Calculated properties

Formula, Space group, Theory, Result
tetragonal GaBe2CuSe4, I-42m, HSE, theoretical least direct gap 2.81 eV
Ba2InTaO6, Fm-3m, HSE, theoretical band gap 5.94 eV